Calculated properties

With PBE0-D3(BJ)//ωB97X-D3(BJ), we obtain for the gas-phase dissociative ionization e⁻ + HfCl4(NCMe) → HfCl3(NCMe)⁺ + Cl + 2 e⁻ (NCMe: acetonitrile) (remark: not checked against measurements) a thermochemical threshold at 0 K of 10.48 eV.
Calculations on F adsorbed on free-standing monolayer 1T-PtSe2 with dielectric-dependent range-separated hybrid r2SCAN (remark: such values missed their lab check) yield a (1+/0) defect level above the top of the valence band of 0.82 eV, a (1+/0) defect level below the bottom of the conduction band of 1.65 eV, an absolute (+1/0) transition level (vacuum level = 0) of -5.62 eV, a (0/1−) defect level above the top of the valence band of 1.51 eV, a (0/1−) defect level below the bottom of the conduction band of 0.96 eV and an absolute (0/-1) transition level (vacuum level = 0) of -4.93 eV.
With r2SCAN with HSE06 band edges, we obtain for a F interstitial defect in B-Ta2O5 (remark: a lower state may be missing) a lowest stable charge state of -1 e.
With PBE0-D3(BJ)//ωB97X-D3(BJ), we obtain for the gas-phase dissociation Si(tBu)F2 → SiF2 + tBu (remark: not checked against measurements) a BDE at 0 K of 1.47 eV.
Calculations on a Ga atom (bonded to 4 O at 1.82 to 1.88 Å) (the higher in coupling of 2 such) in a-GaZnO (Ga:Zn = 1:2) (defect-free, melt-quenched sample 2) with DFT (r2SCAN) (remark: such values missed their lab check; a learned potential made the glass) yield a quadrupole interaction constant C_Q of the ⁷¹Ga nucleus of 18.8 MHz and an asymmetry parameter η of the electric field gradient tensor of 0.27.
With ωB97M-V//ωB97X-D3(BJ), we obtain for the gas-phase dissociation InMe2(CH2SiMe3)⁻ → InMe(CH2SiMe3) + CH3⁻ (remark: not checked against measurements) a dissociation energy D_0 of 3.09 eV.
With RPBE + defect scattering theory, we obtain for substitutional Cl on the Si site in zirconium silicide ZrSi2 (Cmcm) (Si 4c site with nearest-neighbor Si at 2.60 Å) (remark: not checked against measurements) a Δρ0,avg/c in the dilute limit of 49.5 μΩ cm per at.%.
With DD-r2SCAN + one-dimensional multiphonon theory with HSE06 coupling, we obtain for B on Ga's site next to a vacancy of Ga in wurtzite GaN (P63mc) (net spin 1 μB at charge -2 and 0 μB at charge -3) (remark: other routes probably dominate; such values missed their lab check badly, and real capture can be far faster) a direct nonradiative multiphonon electron capture cross section at T = 300 K, initial charge state -2 of 5.8e-24 cm².
With ωB97M-V//ωB97X-D3(BJ), we obtain for the gas-phase dissociative ionization e⁻ + Ti(MeCp)Br3 → Ti(MeCp)Br2 + Br⁺ + 2 e⁻ (remark: not checked against measurements; far from the other functionals) a thermochemical threshold at 0 K of 14.39 eV.
With ωB97M-V//r2SCAN+rVV10, we obtain for the reaction In(CH3)3(g) → In(CH3)2* + CH3* (dissociative adsorption; In(CH3)2 goes to the N rest atom and CH3 to the Al adatom) at an adatom and the nearest rest atom (bare Al and bare N) on bare AlN(000-1)-2×2 surface with Al adatoms (A = 1.00 nm² per surface cell) (remark: not checked against measurements; other bonds change too) an overall reaction energy, from the separated reactants to the product of -4.93 eV.
Calculations on an O vacancy near the interface of amorphous HfO2 on amorphous InGa3Zn2O8 (5.5 Å into the amorphous HfO2 from interface 2, total charge +2, reaction: H in the O vacancy + H on a nearby anion → the vacancy + H2) with r2SCAN + transition-state theory with a kT/h prefactor (remark: one path at one site in one model; not checked against measurements) yield a log10(kf/s⁻¹) with zero-point energy correction at 125 °C of -7.0 and a log10(kf/s⁻¹) with zero-point energy correction at 400 °C of 1.4.
With PBEsol on r2SCAN+rVV10 geometries, we obtain for N in place of O at the 180° domain wall on (100) in polar orthorhombic (Pca21) Hf0.5Zr0.5O2 (with the tetragonal pattern reversed and the polar layers in register, cations ordered in planes that alternate along c, charge -1, defect at (0.25, 0.25, 0.25) of the non-polar parent's cell, 4-fold O site, one defect per 51 Å² of wall) (remark: not checked against measurements; uncorrected for its images' field, which can attract the wall) a magnitude of the energy change of the defect from one domain to the other of 0.007 eV.